compound  symmetry  case  theory  remark  result
Y6ScAlN8  No. 10  neutral Sc self-interstitial, 32-atom cell, from the pure elements  PET-MAD-S 1.6 (machine-learned potential)  -  formation energy 0.04 eV
BaSrMg12Zn8  No. 187  -  PET-OMAD-S (machine-learned potential)  -  shear modulus (Hill average) 25.76 GPa; Young's modulus (Hill average) 63.50 GPa; elastic constant C11 70.42 GPa; elastic constant C12 26.43 GPa; elastic constant C13 21.58 GPa; elastic constant C33 76.37 GPa
(0001) Mg3La surface  No. 194  7.9 Å film  HSE  doubtful  density of states within about 0.2 eV of the Fermi level 0.628 states/eV per atom
TaNb2MoS8  No. 25  neutral vacancy on the Nb sublattice (site 1 of 2), 24-atom cell, from the pure elements  OFR2  doubtful: it includes the strain energy of another functional's geometry  formation energy 5.77 eV
C40 CrSi2  P6222  Cd substituting for Si, 1 in 18  OFR2  -  theoretical gap between filled and empty levels 0.000 eV
ordered CaGa1.5Al0.5  No. 8  -  r²SCAN  -  shortest distance between two atoms 2.628 Å
(001) Rh2MoO6 surface  No. 136  4.5 Å film  DFT-LDA  -  density of states within about 0.2 eV of the Fermi level 0.889 states/eV per atom
Ni3AgAl4  R3m  (11-20) surface, 4.1 Å film  r²SCAN  doubtful: the cells may differ in a second way, such as a distortion that only some of them made, so their differences needn't come from the stated change  work function 4.26 eV
CrB-type YSi  No. 63  La substitutional on Y, 1 in 16  r²SCAN  -  density of states within about 0.4 eV of the Fermi level 0.511 states/eV per atom
Mo12PtGe3  No. 47  neutral vacancy on the Mo sublattice (site 3 of 5), 32-atom cell  GGA-PBEsol  -  density of states within about 0.4 eV of the Fermi level 0.666 states/eV per atom
Hf2Zr2C3  No. 2  O substitutional on C (next to 3 Hf and 3 Zr), 1 in 12  HSE  -  density of states within about 0.4 eV of the Fermi level 0.282 states/eV per atom
Y4Co2Ni6SiGe7  No. 121  -  r²SCAN  -  net magnetic moment 0.12 μB per atom
Rb2NaZrOF5  No. 107  -  SevenNet-l3i5+D3(BJ) (machine-learned potential)  without LO-TO splitting  highest zone-center phonon frequency 791 cm⁻¹
Bi4V2O11  P-1  Mo substituting for V, 1 in 4  r²SCAN  -  net spin moment of the cell 1 μB
LaPd2Al4Si  P4/nmm  neutral Si vacancy, 32-atom cell, from the pure elements  GGA-PBEsol  -  formation energy 2.43 eV
(11-20) Hf2InN surface  No. 160  9.6 Å film  r²SCAN  -  work function 3.45 eV